Calculated properties

When a 2D sheet of Sb₆S₄Se₂Te₃ (#8) (1 layer) is calculated with HLE17 (remark: doubtful), the electron affinity is 5.34 eV.
When the (001) facet of LiBeN (#14) (11.8 Å film) is calculated with r²SCAN, the electron affinity is 3.06 eV.
We ran rMS-RPBEl on a neutral Se vacancy (VSe) (site 7 of 8) in Nb₂WMoSe₈ (#156) (36-atom cell) and found that its density of states within about 0.4 eV of the Fermi level is 0.368 states/eV per atom.
When the (100) facet of Ti₃GaN (#127) (8.5 Å film) is calculated with LDA (remark: doubtful: it includes the strain energy of another functional's geometry), the surface energy is 2.51 J/m².
When Pt₈ZnIn₅Ga₂ (#38) is calculated with r²SCAN, the volume is 16.7 Å³ per atom.
When a neutral Sb-on-Ti antisite in Hf3Ti2Sb3 (P63/mcm) (32-atom cell) is calculated with PBEsol, the density of states within about 0.4 eV of the Fermi level is 0.796 states/eV per atom.
We ran optB86b-vdW on MgZr2ScRu2 (I4mm) (remark: doubtful: it includes the strain energy of another functional's geometry) and found that its formation energy is -0.41 eV per atom.
We ran N12 on lutetium niobate (LuNbO₄) (#12) and found that its theoretical band gap is 3.45 eV.
We ran r²SCAN on Sc₆Ag₅Sn (#71) and found that its lattice constant a is 4.862 Å, its lattice constant b is 6.885 Å, its lattice constant c is 14.62 Å, its density is 6.296 g/cm³, its mean distance to the nearest neighbour is 2.933 Å and its shortest distance between two atoms is 2.916 Å.
We ran rVV10 on CuTeSeCl (#14) and found that its mean electron effective mass is 0.50 electron masses.
When Ta₂WMo (#99) is calculated with PET-OMAD-S (machine-learned potential), the lowest optical phonon at the zone centre (negative if imaginary) is 109.6 cm⁻¹.
We ran HSE06 on Sc₄CuAuAg₆ (#107) and found that its density of states within about 0.4 eV of the Fermi level is 0.290 states/eV per atom.